Simulation summary

1. Fe4 In1 Ti1 (space group F-43m, no. 216): r2SCAN (remark: doubtful; without LO-TO splitting) maximum zone-center phonon frequency (no LO-TO splitting) 320 cm^-1
2. As3 Fe4 P1 Se4 (space group P-1, no. 2), P-1 order with 40% unlike pairs: r2SCAN energy relative to the P1 ordering with 50% unlike pairs -0.858 meV per atom